{"formula": "scheelite-type AgTcO4", "xc": "DFT-r2SCAN", "highest phonon frequency [cm-1]": 921, "highest longitudinal phonon frequency at gamma [cm-1]": 918, "mean phonon frequency [cm-1]": 344, "Debye temperature of the mean phonon frequency [K]": 659, "widest phonon gap [cm-1]": 442, "zero point energy [meV/atom]": 63.9}